Calculated properties

Compound	Symmetry	Case	Theory	Lowest zone-center optical phonon frequency (negative if imaginary) [cm^-1]
AlMn2S8V3	R-3m, no. 166	-	PET-OMat-S (machine-learned potential)	-177.0
AlPSe	P2_1/m, no. 11	-	MACE-MPA-0+D3(BJ) (machine-learned potential)	85.07
Ta5W4Co	P4/mmm	-	PET-OMat-S (machine-learned potential)	37.30
BaSr2Zn4	Immm, no. 71	-	PBEsol	55.98
Zr4Cu4Si3Ge	Pm	-	PET-OMat-S (machine-learned potential)	95.79
CuMg2	Fm-3m, no. 225	keeping the Mg2Ni lattice	LDA	226.7
CsF6SnTl	P312, no. 149	-	SevenNet-l3i5 (machine-learned potential)	-26.11
cubic Laves phase LaNi2	-	-	SevenNet-l3i5 (machine-learned potential)	92.97
ordered HfVSi0.5Ge0.5	I4mm, no. 107	-	PET-OMat-S (machine-learned potential)	104.1
As2Li3Lu	P-3m1, no. 164	-	PBEsol	111.7
C4MoTi2V	C2/m, no. 12	-	PBEsol	182.7
GeMgO3	R32, no. 155	-	rigid-ion Morse (force field)	188.3
CHf4OSi2	P-3m1, no. 164	-	HSE06	61.95
Ca2MgO3	P-3m1, no. 164	-	PBEsol+D3(BJ)	175.4
Ni5RhTaW	Amm2, no. 38	-	PBEsol	92.95
Br3CdH3S	P1, no. 1	-	PET-MAD-S 1.6+D3(BJ) (machine-learned potential)	35.71